Relaxed structures from a DFT study of Ce on Al's site in GaAlAs2 (P-4m2)

They can include metastable forms and reference structures, such as a clean host or a free molecule. Learned potentials proposed many of the starting structures, and made any amorphous part.

A periodic cell (Al11As24CeGa12, charge +1), relaxed in r2SCAN with forces of up to 0.14 eV/Å left:
48
Lattice="-4.0142 -8.0284 -5.6691 4.0142 -8.0284 5.6691 -8.0284 4.0142 5.6691" pbc="T T T"
Ga -3.955 -7.926 -5.57
As -3.696 -6.04 -4.031
Al -5.874 -6.051 -2.898
As -6.005 -4.054 -1.492
As -1.985 -12.116 -1.37
As -6.078 -8.019 -1.432
As -2.18 -8.321 -1.255
As -2.121 -3.711 -1.286
Ga -8.023 -4.09 -0.134
Ga 0.051 -12.174 0.096
Ga -0.067 -8.178 0.082
Ga -4.185 -8.094 0.115
Ga -4.127 -3.985 0.055
Ga -0.046 -3.847 0.067
As -7.828 -2.001 1.104
As -0.038 -5.998 1.33
As -8.076 -6.034 1.371
As -4.058 -6.017 1.423
As -3.935 -1.961 1.399
As -4.069 -10.097 1.481
As 0.015 -10.118 1.478
As 0.021 -1.932 1.493
Al -5.921 -1.985 2.705
Al -6.079 -10.059 2.846
Al -2.024 -10.037 2.84
Al -6.087 -6.03 2.801
Al -2.019 -5.99 2.783
Al 1.987 -6.008 2.804
Al -10.015 -6.145 2.86
Al -1.988 -2.009 2.877
Ce -9.05 -2.025 3.542
As -6.067 -12.072 4.226
As -6.059 -8.026 4.218
As -1.954 -7.988 4.169
As -6.139 -3.987 4.184
As -2.028 -4.024 4.241
As -6.137 -0.004 4.18
As 2.067 -7.946 4.273
Ga -3.986 -7.949 5.521
Ga 0.028 -7.982 5.631
Ga -4.073 -3.995 5.627
Ga -4.09 -0.023 5.626
Ga -0.013 -4.046 5.684
As -4.03 -6.012 7.029
As 0.052 -6.036 7.109
As -4.055 -2.008 7.053
Al -2.015 -6.011 8.444
Al -5.989 -5.885 8.501

A periodic cell (Al11As24CeGa12, charge -3, atomic moments summing to 1.3 μB), relaxed in r2SCAN with forces of up to 0.13 eV/Å left:
48
Lattice="-4.0142 -8.0284 -5.6691 4.0142 -8.0284 5.6691 -8.0284 4.0142 5.6691" pbc="T T T"
Ce -2.821 -6.042 -3.219
Al -1.961 -10.028 -2.753
Al -6.152 -6.09 -2.772
As -1.815 -12.016 -1.372
As -1.918 -8.047 -1.362
As -5.941 -4.024 -1.434
As -1.944 -3.981 -1.37
As -5.994 -8.054 -1.33
Ga -3.876 -12.074 -0.008
Ga -7.954 -3.955 0.005
Ga -3.918 -3.946 0.022
Ga 0.01 -0.082 0.024
Ga -3.906 -8.062 0.054
Ga -8.024 -8.024 0.068
Ga 0.031 -8.001 0.069
Ga 0.013 -3.98 0.076
As -1.043 -14.121 0.782
As -3.989 -10.084 1.445
As -0.014 -10.002 1.408
As -8.014 -5.974 1.427
As -3.949 -5.978 1.409
As 0.08 -5.99 1.446
As -8.052 -1.98 1.412
As -4.01 -1.97 1.48
As 0.045 -1.999 1.502
Al 1.94 -10.113 2.812
Al -5.993 -10.034 2.818
Al -1.965 -10.036 2.831
Al -5.963 -5.978 2.786
Al -1.94 -6.003 2.831
Al -6.064 -1.972 2.831
Al 2.044 -6.001 2.928
Al -1.98 -1.998 2.871
As -5.89 -7.987 4.112
As 2.035 -8.12 4.177
As -1.92 -8.017 4.216
As -6.01 -3.988 4.239
As -5.998 -12.02 4.255
As -1.947 -4.014 4.27
As -6.026 0.028 4.276
Ga -3.927 -8.057 5.618
Ga 0.083 -8.011 5.686
Ga -3.99 -4.024 5.673
Ga -7.574 -8.105 5.947
As -4.091 -6.047 7.063
As -0.144 -6.023 7.144
As -4.02 -2.026 7.115
Al -2.129 -5.993 8.518

A periodic cell (Al11As24CeGa12, charge -3, atomic moments summing to 2.1 μB), relaxed in r2SCAN with forces of up to 0.11 eV/Å left:
48
Lattice="-4.0142 -8.0284 -5.6691 4.0142 -8.0284 5.6691 -8.0284 4.0142 5.6691" pbc="T T T"
Ce -2.745 -6.002 -3.354
Al -5.955 -6.054 -2.753
As -1.99 -11.95 -1.509
As -1.951 -7.997 -1.373
As -5.956 -4.012 -1.404
As -1.943 -4.027 -1.357
As -6 -8.057 -1.342
Ga -3.928 -12.086 0.045
Ga -3.93 -8.059 0.039
Ga -3.924 -3.97 0.03
Ga -8.008 -8.032 0.069
Ga 0.017 -8.039 0.055
Ga 0.011 -3.99 0.091
Ga -7.935 -3.94 0.052
As -0.985 -14.048 0.667
As 0.006 -10.071 1.417
As -7.996 -5.987 1.444
As -3.968 -6.006 1.425
As 0.053 -6.022 1.448
As -3.999 -10.071 1.464
As -7.971 -1.971 1.479
As -3.986 -1.985 1.494
As 0.018 -1.963 1.458
Al 1.98 -10.155 2.834
Al -1.974 -10.055 2.849
Al -5.962 -5.995 2.834
Al -1.957 -6.014 2.843
Al -10.019 -5.905 2.843
Al -5.995 -10.048 2.857
Al 2.022 -6.034 2.918
Al -5.992 -1.976 2.875
Al -1.972 -1.999 2.886
As 1.99 -8.144 4.163
As -5.929 -8.01 4.213
As -1.936 -8.027 4.232
As -5.957 -12.047 4.262
As -5.989 -4.003 4.275
As -1.956 -4.02 4.279
As -6.014 0.017 4.311
Ga -7.964 -7.97 5.596
Ga -8.012 3.948 5.611
Ga -3.916 -8.057 5.694
Ga 0.066 -8.027 5.708
Ga -3.972 -4.019 5.715
As -4.032 -6.043 7.109
As -0.033 -6.052 7.184
As -4.016 -2.015 7.15
Al -2.039 -6.027 8.536

A periodic cell (Al11As24CeGa12, charge -2, atomic moments summing to 1 μB), relaxed in r2SCAN with forces of up to 0.18 eV/Å left:
48
Lattice="-4.0142 -8.0284 -5.6691 4.0142 -8.0284 5.6691 -8.0284 4.0142 5.6691" pbc="T T T"
Ce -2.663 -6.064 -3.237
Al -6.205 -6.099 -2.767
Al -1.943 -10.061 -2.735
As -5.948 -4.026 -1.447
As -1.952 -3.955 -1.359
As -1.808 -12.041 -1.344
As -1.927 -8.091 -1.325
As -6.002 -8.05 -1.323
Ga -3.893 -12.066 -0.02
Ga -7.959 -3.976 -0.016
Ga -3.93 -3.944 0.025
Ga -0.084 -0.138 -0.04
Ga -3.934 -8.06 0.065
Ga -8.024 -8.021 0.072
Ga 0.036 -7.991 0.07
Ga 0.031 -3.977 0.055
As -0.966 -14.179 0.873
As -4 -10.083 1.447
As -0.016 -9.987 1.407
As -8.007 -5.972 1.429
As -3.954 -5.979 1.41
As 0.071 -5.976 1.443
As -7.957 -1.982 1.371
As -3.989 -1.962 1.475
As 0.067 -1.998 1.499
Al 1.936 -10.102 2.801
Al -6.007 -10.027 2.828
Al -1.974 -10.02 2.828
Al -5.966 -5.983 2.796
Al -1.946 -5.997 2.826
Al -6.021 -1.97 2.841
Al 2.038 -5.989 2.911
Al -1.966 -1.983 2.867
As -5.899 -7.987 4.127
As 1.975 -8.103 4.154
As -1.935 -8.005 4.215
As -6.011 -3.989 4.244
As -6.033 -12.015 4.282
As -1.951 -4.006 4.26
As -6.014 0.032 4.271
Ga -3.933 -8.035 5.612
Ga 0.047 -8.003 5.688
Ga -3.993 -4.02 5.664
Ga -7.579 -8.1 5.953
As -4.087 -6.033 7.063
As -0.16 -6.008 7.133
As -4.02 -2.032 7.11
Al -2.134 -5.991 8.524

A periodic cell (Al11As24CeGa12, charge -2, atomic moments summing to 1.7 μB), relaxed in r2SCAN with forces of up to 0.18 eV/Å left:
48
Lattice="-4.0142 -8.0284 -5.6691 4.0142 -8.0284 5.6691 -8.0284 4.0142 5.6691" pbc="T T T"
Ce -2.712 -5.966 -3.197
Al -6.074 -6.058 -2.789
As -1.971 -11.969 -1.486
As -5.976 -8.04 -1.354
As -5.925 -4.029 -1.423
As -1.943 -8.038 -1.349
As -1.932 -3.95 -1.307
Ga -3.94 -12.069 0.021
Ga -7.935 -3.988 0.01
Ga -3.924 -8.064 0.061
Ga -8.007 -8.026 0.053
Ga 0.034 -8.031 0.056
Ga -3.933 -3.963 0.063
Ga 0.046 -3.993 0.093
As -0.931 -14.05 0.751
As 0.017 -10.05 1.43
As -7.999 -5.996 1.44
As -3.971 -6.008 1.439
As 0.061 -6.018 1.449
As -7.997 -2.011 1.415
As -3.995 -10.075 1.466
As -4.003 -1.969 1.49
As 0.028 -1.981 1.474
Al -5.997 -10.052 2.846
Al -1.967 -10.053 2.842
Al 1.993 -10.109 2.839
Al -5.975 -6.008 2.834
Al -1.952 -6.011 2.84
Al 2.042 -6.025 2.895
Al -10.011 -5.934 2.853
Al -6.034 -1.986 2.855
Al -1.976 -1.995 2.875
As 2.031 -8.11 4.183
As -5.945 -8.024 4.213
As -1.932 -8.027 4.219
As -5.971 -12.049 4.253
As -6.002 -4.006 4.255
As -1.966 -4.015 4.269
As -6.009 0.011 4.288
Ga -7.956 -7.966 5.636
Ga -3.919 -8.071 5.66
Ga 0.07 -8.024 5.683
Ga -3.991 -4.03 5.687
Ga -7.987 3.952 5.664
As -4.046 -6.055 7.082
As -0.088 -6.039 7.145
As -4 -2.022 7.116
Al -2.074 -6.023 8.524

A periodic cell (Al11As24CeGa12, atomic moments summing to 0.9 μB), relaxed in r2SCAN with forces of up to 0.17 eV/Å left:
48
Lattice="-4.0142 -8.0284 -5.6691 4.0142 -8.0284 5.6691 -8.0284 4.0142 5.6691" pbc="T T T"
Ga -3.967 -7.95 -5.586
Al -5.888 -6.063 -2.907
As -5.989 -4.068 -1.509
As -1.988 -12.128 -1.385
As -6.066 -8.023 -1.424
As -2.153 -8.369 -1.218
As -2.116 -3.622 -1.19
Ga -7.998 -4.089 -0.142
Ga 0.029 -12.148 0.083
Ga -0.068 -8.151 0.06
Ga -4.15 -8.097 0.101
Ga -4.134 -3.963 0.078
Ga -0.028 -3.852 0.084
As -7.755 -2.015 1.061
As -0.023 -5.999 1.336
As -8.059 -6.032 1.375
As -4.048 -6.019 1.421
As -3.96 -1.949 1.446
As -4.072 -10.101 1.486
As 0.028 -10.098 1.476
As 0.047 -1.933 1.516
As 0.257 -14.067 1.577
Al -5.959 -1.981 2.743
Al -2.015 -10.042 2.831
Al -6.071 -6.027 2.809
Al -2.003 -5.988 2.776
Al 1.983 -6.016 2.805
Al -6.078 -10.065 2.852
Al -9.996 -6.134 2.883
Al -1.979 -2.007 2.874
Ce -9.243 -1.978 3.418
As -6.06 -12.078 4.227
As -6.062 -8.027 4.217
As -1.952 -7.985 4.154
As -6.124 -3.994 4.193
As -2.027 -4.026 4.241
As -6.128 0.01 4.201
As 2.059 -7.947 4.263
Ga -3.982 -7.973 5.516
Ga 0.02 -7.999 5.634
Ga -4.076 -4.007 5.624
Ga -4.083 -0.019 5.629
Ga -0.01 -4.045 5.678
As -4.029 -6.028 7.033
As 0.044 -6.039 7.102
As -4.05 -2.017 7.055
Al -2.015 -6.018 8.451
Al -5.99 -5.904 8.514

A periodic cell (Al11As24CeGa12, charge +1), relaxed in r2SCAN with forces of up to 0.12 eV/Å left:
48
Lattice="-4.0142 -8.0284 -5.6691 4.0142 -8.0284 5.6691 -8.0284 4.0142 5.6691" pbc="T T T"
Al -6.16 -5.986 -2.93
Ce -2.943 -6.009 -2.133
As -2.039 -12.059 -1.473
As -5.926 -7.984 -1.46
As -5.996 -4.022 -1.402
As -1.849 -8.321 -1.252
As -1.861 -3.703 -1.226
Ga -7.966 -8.001 -0.02
Ga -3.963 -8.166 0.079
Ga -8.053 -3.926 0.109
Ga -3.994 -3.855 0.088
As -0.228 -14.029 1.153
As -7.981 -6.012 1.403
As -3.949 -6.018 1.353
As 0.032 -6.029 1.43
As -4.023 -10.117 1.478
As 0.019 -10.093 1.463
As -4.087 -1.92 1.512
As 0.026 -1.932 1.472
As -8.311 -2.006 1.636
Al -9.986 -6.079 2.798
Al -5.978 -6.024 2.807
Al -1.983 -6.041 2.84
Al -2.003 -1.989 2.839
Al -6.048 -10.041 2.859
Al -1.99 -10.042 2.861
Al -6.176 -1.991 2.853
As -5.991 -8.019 4.231
As 1.955 -8.005 4.211
As -5.98 -4.02 4.223
As -2.01 -4.01 4.215
As -6.004 -12.038 4.264
As -2.071 -8.044 4.264
As -5.982 0.015 4.255
Ga -8.051 -7.951 5.551
Ga -0.047 -8.033 5.64
Ga -0.012 -4.02 5.631
Ga -3.992 -4.023 5.658
Ga -4.06 -8.116 5.771
Ga -7.878 -4.069 5.762
Ga -7.88 0.061 5.793
As -0.113 -6.021 7.042
As -4.014 -6.026 7.073
As -3.984 -2 7.053
Al -5.996 -5.955 8.476
Al -2.054 -6.005 8.526
Al -5.986 -2.007 8.478
Ga -4.055 -4.068 11.241

A periodic cell (Al11As24CeGa12, atomic moments summing to 0.9 μB), relaxed in r2SCAN with forces of up to 0.12 eV/Å left:
48
Lattice="-4.0142 -8.0284 -5.6691 4.0142 -8.0284 5.6691 -8.0284 4.0142 5.6691" pbc="T T T"
Al -6.108 -6.102 -2.835
As -2.052 -11.947 -1.501
As -1.945 -7.762 -1.548
As -5.923 -4.086 -1.48
As -5.978 -8.058 -1.38
As -1.983 -3.708 -1.097
Ga -0.124 -12.104 -0.068
Ga -3.887 -8.002 -0.061
Ga -7.905 -4.178 -0.069
Ga -3.996 -12.035 0.018
Ga -7.977 -8.101 0.046
Ga -4.038 -3.987 0.126
As -0.335 -14.191 1.232
As -7.617 -2.184 1.258
As 0.028 -10.1 1.399
As -3.973 -10.017 1.408
As 0.046 -6.042 1.408
As -7.965 -6.093 1.464
As -3.979 -6.053 1.453
As -3.929 -1.97 1.508
As 0.1 -1.964 1.49
Ce -9.995 -1.173 2.231
Al -5.963 -10.087 2.847
Al -1.97 -10.086 2.815
Al -1.947 -6.007 2.818
Al 1.975 -9.938 2.914
Al -5.963 -6.089 2.889
Al -9.959 -5.835 2.885
Al -5.884 -2.039 2.919
Al -1.919 -2.017 2.877
As -1.894 -8.039 4.175
As 1.998 -7.943 4.214
As -5.97 -12.1 4.255
As -5.987 -8.12 4.319
As -5.983 -4.075 4.282
As -1.987 -4.042 4.275
As -5.991 -0.032 4.306
Ga -3.828 -8.133 5.606
Ga -8.055 -4.022 5.613
Ga -8.038 3.906 5.583
Ga 0.038 -8.032 5.705
Ga -3.998 -4.108 5.71
Ga -7.943 0.044 5.787
As -4.036 -6.155 7.137
As -0.068 -6.023 7.097
As -3.969 -2.082 7.121
Al -2.026 -6.081 8.536
Al -5.998 -1.942 8.485

A periodic cell (Al11As24CeGa12, atomic moments summing to 0.9 μB), relaxed in r2SCAN with forces of up to 0.12 eV/Å left:
48
Lattice="-4.0142 -8.0284 -5.6691 4.0142 -8.0284 5.6691 -8.0284 4.0142 5.6691" pbc="T T T"
Al -6.078 -6.045 -2.88
Ce -1.999 -6.023 -2.784
As -2.047 -12.06 -1.472
As -5.983 -4.05 -1.473
As -6.013 -8.016 -1.414
As -2.007 -8.302 -1.181
As -1.986 -3.733 -1.194
Ga -0.052 -12.018 -0.069
Ga -7.985 -4.053 -0.071
Ga -8.027 -8.018 -0.003
Ga -4.066 -8.078 0.091
Ga 0.052 -8.073 0.078
Ga -4.054 -3.959 0.068
As -0.24 -14.063 1.222
As -7.781 -2.002 1.22
As 0.013 -10.094 1.45
As -8.015 -6.01 1.418
As -4.005 -6.013 1.428
As 0.022 -6.002 1.402
As -4.055 -10.085 1.479
As -3.985 -1.963 1.477
As 0.037 -1.938 1.474
Al -2.009 -10.043 2.832
Al 2.005 -10.017 2.831
Al -10.009 -6.039 2.847
Al -6.014 -6.02 2.834
Al -1.976 -5.993 2.806
Al -6.059 -10.061 2.86
Al -5.984 -1.985 2.851
Al -1.972 -1.995 2.861
As -6.041 -12.067 4.249
As -6.033 -8.031 4.232
As -1.97 -8.001 4.182
As 1.966 -8.017 4.19
As -6.03 -4.013 4.241
As -2.009 -4.011 4.241
As -6.031 0.021 4.254
Ga 3.956 -8.069 5.599
Ga -3.971 -7.993 5.584
Ga -0.004 -8.03 5.663
Ga -4.017 -4.014 5.661
Ga -0.008 -4.02 5.667
Ga -7.967 0.076 5.751
As -4.036 -6.033 7.067
As -0.062 -6.028 7.079
As -4.018 -2.006 7.075
Al -2.048 -6.022 8.49
Al -6.02 -2.006 8.487

A periodic cell (Al11As24CeGa12, charge -1, atomic moments summing to 1.3 μB), relaxed in r2SCAN with forces of up to 0.24 eV/Å left:
48
Lattice="-4.0142 -8.0284 -5.6691 4.0142 -8.0284 5.6691 -8.0284 4.0142 5.6691" pbc="T T T"
Ce -2.16 -5.81 -2.962
Al -6.117 -6.077 -2.883
As -2.066 -12.018 -1.5
As -5.948 -4.084 -1.483
As -6.013 -8.042 -1.417
As -1.95 -8.128 -1.3
As -1.982 -3.696 -1.118
Ga -0.078 -12.053 -0.097
Ga -7.946 -4.098 -0.07
Ga -3.996 -8.073 0.027
Ga -4.046 -3.985 0.107
Ga 0.065 -3.972 0.118
As -0.434 -14.12 1.087
As -7.78 -2.069 1.241
As -4.033 -10.078 1.441
As -0.006 -10.147 1.429
As -8.014 -6.056 1.417
As -4.007 -6.05 1.437
As 0.024 -6.034 1.411
As -4 -1.972 1.487
As 0.038 -1.955 1.466
Al -6.034 -10.08 2.833
Al -2.008 -10.088 2.822
Al 1.979 -10.059 2.826
Al -10.008 -5.977 2.844
Al -6.009 -6.05 2.836
Al -1.974 -6.017 2.81
Al -1.973 -2.02 2.849
Al -5.991 -2.018 2.865
As 1.959 -8.038 4.148
As -6.014 -12.09 4.224
As -6.03 -8.069 4.233
As -1.973 -8.042 4.173
As -5.995 -4.044 4.241
As -1.99 -4.032 4.233
As -6.039 -0.008 4.267
Ga -3.964 -8.07 5.601
Ga 0.008 -8.053 5.654
Ga -7.958 -4.081 5.73
Ga -3.986 -4.058 5.676
Ga 0.003 -4.043 5.677
Ga -4.015 -0.033 5.673
As -4.061 -6.094 7.066
As -0.103 -6.058 7.078
As -4.015 -2.037 7.081
Al -2.076 -6.056 8.487
Al -6.018 -1.993 8.485
Ga -4.064 -4.115 11.22

A periodic cell (Al11As24CeGa12, charge -1, atomic moments summing to 1.4 μB), relaxed in r2SCAN:
48
Lattice="-4.0142 -8.0284 -5.6691 4.0142 -8.0284 5.6691 -8.0284 4.0142 5.6691" pbc="T T T"
Al -6.118 -6.057 -2.845
As -2.05 -12.009 -1.495
As -5.956 -4.055 -1.459
As -6.003 -8.024 -1.385
As -1.981 -8.13 -1.247
As -1.964 -3.878 -1.236
Ga -0.06 -12.001 -0.074
Ga -4.002 -12.051 0.014
Ga -8.02 -8.02 0.031
Ga -7.951 -4.053 -0.044
Ga -4.011 -8.058 0.08
Ga 0.038 -8.056 0.092
Ga -4.003 -3.977 0.076
Ga 0.055 -3.95 0.099
As -0.479 -14.075 1.083
As -7.706 -2.006 1.23
As -0.001 -10.099 1.436
As -8.01 -6.009 1.44
As 0.03 -6 1.417
As -4.043 -10.073 1.47
As -4.006 -6.016 1.451
As -3.964 -1.972 1.483
As 0.045 -1.932 1.468
Ce -10.175 -1.978 2.569
Al 1.975 -10.096 2.848
Al -2.006 -10.05 2.839
Al -1.966 -5.986 2.816
Al 2.004 -6.018 2.842
Al -6.045 -10.058 2.86
Al -10.013 -5.954 2.865
Al -6.007 -6.02 2.86
Al -5.95 -1.989 2.881
Al -1.953 -1.99 2.867
As 1.96 -8.064 4.165
As -1.957 -8 4.188
As -6.019 -12.057 4.264
As -6.018 -8.041 4.252
As -6.02 -4.015 4.269
As -1.997 -4.005 4.258
As -6.021 0.023 4.278
Ga 3.952 -8.096 5.585
Ga -3.945 -8.004 5.612
Ga 0.014 -8.033 5.679
Ga -4.007 -4.022 5.688
As -4.059 -6.042 7.085
As -0.095 -6.03 7.099
As -4.021 -2.011 7.097
Al -2.074 -6.022 8.51

A periodic cell (Al11As24CeGa12, charge +1), relaxed in r2SCAN with forces of up to 0.24 eV/Å left:
48
Lattice="-4.0142 -8.0284 -5.6691 4.0142 -8.0284 5.6691 -8.0284 4.0142 5.6691" pbc="T T T"
Al -6.146 -6.098 -2.815
As -1.985 -7.744 -1.574
As -2.092 -11.941 -1.484
As -5.965 -4.078 -1.464
As -6.027 -8.057 -1.379
As -2.02 -3.731 -1.113
Ga -0.153 -12.096 -0.066
Ga -3.938 -7.979 -0.062
Ga -7.958 -4.19 -0.066
Ga -4.087 -4.003 0.138
Ga 0.069 -3.989 0.118
As -0.302 -14.19 1.284
As -7.728 -2.191 1.312
As -0.022 -10.091 1.398
As -3.995 -10.005 1.392
As 0.007 -6.042 1.434
As -7.999 -6.105 1.456
As -4.011 -6.054 1.471
As -3.979 -1.978 1.491
As 0.03 -1.984 1.49
Ce -10.029 -1.096 2.223
Al -5.988 -10.087 2.836
Al -2.016 -10.09 2.82
Al -1.99 -6.017 2.843
Al 1.941 -9.912 2.889
Al -6.007 -6.089 2.889
Al -10 -5.84 2.853
Al -5.921 -2.048 2.929
Al -1.985 -2.023 2.889
As -6.003 -12.101 4.247
As -1.945 -8.06 4.198
As 1.971 -7.946 4.249
As -6.033 -8.127 4.316
As -6.009 -4.082 4.28
As -2.029 -4.047 4.28
As -6.016 -0.035 4.303
Ga -3.894 -8.133 5.606
Ga -8.073 -3.994 5.604
Ga -8.052 3.891 5.59
Ga -0.008 -8.036 5.711
Ga -4.033 -4.107 5.714
Ga -0.028 -4.002 5.69
Ga -4.003 -0.092 5.722
As -4.064 -6.166 7.142
As -0.085 -6.022 7.091
As -4.003 -2.094 7.134
Al -2.045 -6.086 8.535
Al -6.022 -1.943 8.497

A periodic cell (Al11As24CeGa12, charge -1, atomic moments summing to 1.3 μB), relaxed in r2SCAN with forces of up to 0.13 eV/Å left:
48
Lattice="-4.0142 -8.0284 -5.6691 4.0142 -8.0284 5.6691 -8.0284 4.0142 5.6691" pbc="T T T"
Al -6.099 -6.05 -2.878
Ce -2.17 -5.94 -2.879
As -2.052 -12.029 -1.494
As -5.956 -4.057 -1.466
As -6.004 -8.021 -1.411
As -1.96 -8.221 -1.216
As -1.964 -3.728 -1.161
Ga -4.005 -12.051 0.01
Ga -8.02 -8.025 0.009
Ga -7.955 -4.053 -0.047
Ga -4.015 -8.07 0.062
Ga -4.024 -3.959 0.092
Ga 0.064 -3.943 0.12
As -0.393 -14.067 1.114
As -7.806 -2.018 1.26
As 0.013 -10.118 1.45
As -8.012 -6.021 1.425
As -4.002 -6.022 1.433
As 0.029 -6.011 1.414
As -4.045 -10.072 1.468
As -3.998 -1.956 1.489
As 0.046 -1.925 1.477
Al -2.002 -10.059 2.832
Al 2 -10.057 2.833
Al -6.005 -6.021 2.838
Al -1.972 -5.995 2.811
Al -6.046 -10.063 2.853
Al -10.005 -5.992 2.855
Al -5.997 -1.987 2.864
Al -1.968 -1.996 2.852
As -6.018 -12.065 4.248
As -6.024 -8.036 4.232
As -1.974 -8.011 4.184
As 1.969 -8.037 4.163
As -6.007 -4.016 4.249
As -1.989 -4.007 4.239
As -6.035 0.021 4.274
Ga -8.086 -7.998 5.582
Ga -3.968 -8.027 5.613
Ga 0.01 -8.033 5.66
Ga -3.992 -4.025 5.674
Ga -7.955 -4.064 5.761
As -4.045 -6.05 7.069
As -0.088 -6.037 7.087
As -4.016 -2.01 7.083
Al -2.064 -6.025 8.499
Al -6.016 -2 8.494
Ga -4.064 -4.069 11.252

A periodic cell (Al11As24CeGa12, charge -3, atomic moments summing to 1.4 μB), relaxed in r2SCAN with forces of up to 0.18 eV/Å left:
48
Lattice="-4.0142 -8.0284 -5.6691 4.0142 -8.0284 5.6691 -8.0284 4.0142 5.6691" pbc="T T T"
Ce -2.825 -5.787 -3.284
Al -2.027 -9.923 -2.832
Al -6.09 -6.061 -2.782
As -1.977 -11.959 -1.512
As -6.002 -8.057 -1.353
As -1.968 -7.961 -1.427
As -5.91 -4.032 -1.418
As -1.921 -3.931 -1.293
Ga -3.93 -12.094 0.023
Ga -3.91 -8.062 0.016
Ga -8.025 -8.045 0.048
Ga -0.011 -8.036 0.027
Ga -7.944 -3.974 -0.036
Ga -3.921 -3.967 0.06
Ga 0.025 -4.03 0.116
Ga -11.513 -3.925 0.414
As -1.028 -13.998 0.724
As -3.98 -10.069 1.439
As 0.041 -10.046 1.426
As -8.032 -5.99 1.413
As -3.974 -6.018 1.429
As -8.047 -2.017 1.413
As 0.061 -6.05 1.463
As -0.004 -2.055 1.481
As -4.015 -1.977 1.491
Al -5.994 -10.072 2.806
Al -1.956 -10.066 2.829
Al -5.999 -6.013 2.806
Al -1.961 -6.028 2.846
Al -6.064 -1.999 2.835
Al 1.998 -10.028 2.904
Al 2.032 -6.075 2.944
Al -1.987 -2.027 2.879
As -5.926 -12.073 4.161
As -5.962 -8.034 4.173
As -1.93 -8.047 4.23
As -6.02 -4.019 4.248
As 2.187 -8.083 4.313
As -1.985 -4.035 4.287
As -6.036 -0.012 4.29
Ga -3.946 -8.086 5.646
Ga -7.982 -7.951 5.609
Ga 0.13 -8.047 5.646
Ga -4.006 -4.049 5.699
As -4.077 -6.082 7.079
As -0.099 -6.079 7.132
As -4.031 -2.036 7.12
Al -2.088 -6.054 8.496

A periodic cell (Al11As24CeGa12, charge -2, atomic moments summing to 1 μB), relaxed in r2SCAN with forces of up to 0.26 eV/Å left:
48
Lattice="-4.0142 -8.0284 -5.6691 4.0142 -8.0284 5.6691 -8.0284 4.0142 5.6691" pbc="T T T"
Al -1.985 -9.975 -2.775
Al -6.16 -6.077 -2.779
As -1.911 -11.985 -1.406
As -1.999 -7.993 -1.372
As -5.929 -4.037 -1.446
As -1.981 -4.019 -1.382
As -5.999 -8.045 -1.344
Ga -3.942 -12.062 0.021
Ga -0.024 -7.964 0.046
Ga -7.923 -4.011 -0.024
Ga -0.002 -4.02 0.043
Ga 0 -0.137 0.032
Ga -3.952 -8.054 0.071
Ga -8.019 -8.028 0.066
Ga -3.933 -3.975 0.051
As -0.85 -14.129 0.902
As -7.764 -1.995 1.309
As -0.019 -9.958 1.404
As -8.012 -5.99 1.439
As -3.99 -6.004 1.439
As -4.021 -10.074 1.467
As 0.05 -5.985 1.451
As 0.046 -2.052 1.467
As -3.948 -1.974 1.472
Ce -10.475 -2.006 2.2
Al 1.934 -10.109 2.831
Al -1.984 -10.028 2.837
Al -5.994 -6.022 2.848
Al -1.962 -5.996 2.831
Al -6.025 -10.035 2.861
Al 2.028 -6.006 2.912
Al -5.935 -1.988 2.876
Al -1.949 -2 2.875
As 2.027 -8.106 4.188
As -5.963 -8.024 4.241
As -1.921 -8.003 4.215
As -6.002 -12.031 4.283
As -6.026 -4.011 4.266
As -1.973 -4.014 4.278
As -6.016 0.017 4.287
Ga -3.907 -8.015 5.633
Ga 0.071 -8.014 5.694
Ga -4.006 -4.023 5.692
Ga -7.903 -7.98 5.806
As -4.088 -6.037 7.087
As -0.139 -6.023 7.142
As -4.023 -2.024 7.121
Al -2.117 -6.009 8.535

A periodic cell (Al11As24CeGa12, charge -1, atomic moments summing to 1.4 μB), relaxed in r2SCAN:
48
Lattice="-4.0142 -8.0284 -5.6691 4.0142 -8.0284 5.6691 -8.0284 4.0142 5.6691" pbc="T T T"
Ga -3.983 -7.919 -5.562
As -3.702 -6.046 -4.041
Al -5.869 -6.055 -2.922
Al -1.991 -10.14 -2.788
As -6.012 -4.069 -1.502
As -1.971 -12.117 -1.388
As -6.093 -8.012 -1.428
As -2.229 -8.353 -1.253
As -2.147 -3.703 -1.286
Ga -8.025 -4.054 -0.13
Ga -0.094 -8.171 0.039
Ga -0.073 -3.833 0.044
Ga 0.039 -12.182 0.11
Ga -4.183 -8.117 0.099
Ga -4.122 -3.959 0.05
As -7.823 -2.009 1.1
As -8.069 -6.009 1.388
As -4.046 -6.024 1.401
As -0.025 -5.976 1.351
As -3.955 -1.951 1.434
As -4.083 -10.108 1.497
As 0.025 -10.102 1.46
As 0.036 -1.934 1.491
Al -5.971 -1.978 2.713
Al -2.01 -10.043 2.831
Al -6.061 -6.026 2.798
Al -2.002 -5.98 2.768
Al 1.973 -6.008 2.802
Al -6.094 -10.071 2.862
Al -1.977 -1.999 2.867
Ce -8.914 -2.048 3.676
As -6.085 -12.084 4.232
As -6.067 -8.028 4.214
As -1.957 -7.979 4.153
As -6.084 -4.004 4.165
As -2.023 -4.018 4.243
As -6.114 0.02 4.184
As 2.064 -7.95 4.251
Ga -3.985 -7.996 5.526
Ga 0.03 -7.999 5.626
Ga -4.074 -4.004 5.627
Ga -4.106 0.014 5.623
Ga 0.004 -4.042 5.668
As -4.034 -6.031 7.029
As -4.059 -1.996 7.047
As 0.044 -6.034 7.096
Al -2.018 -6.017 8.446
Al -5.996 -5.913 8.518
